First-principles data

amorphous phase of InGaZnO4 (270 K/ps quench), Zn atom (neighbours O at 1.82, 1.87 and 1.99 Å; nearest metal Zn at 2.90 Å; 2.66 Å from the defect) at interstitial H (charge +1; as a hydroxyl; nearest metals Zn at 2.3 Å, In at 2.6 Å, Ga at 2.6 Å, Zn at 2.7 Å and In at 3.0 Å)
functional: r²SCAN
remark: such values missed their lab check; a learned potential made the glass
QCC C_Q for Zn-67: 52.2 MHz
asymmetry parameter of the nuclear quadrupole interaction: 0.68